First-principles data

RaGe4O9 [P321] | DFT-HSE06 | net moment 0.00 μB/atom
Zr3B4 [Immm] | DFT-r2SCAN | energy of formation -0.87 eV/atom